Calculated properties

monoclinic ScInAlBP4 in Cm was studied in r2SCAN (remark: doubtful: the cell and its end members may not have kept one structure), where its ΔH_mix relative to In2AlBP4 (Cm) and Sc2AlBP4 (Cm) equals 6.575 meV atom⁻¹.